WMo3Cu2Al10 [Cmmm], neutral Al-on-Mo antisite (next to 12 Al), 32-atom cell, from the pure elements by PET-OMat-S (machine-learned potential) → ΔEf 1.64 eV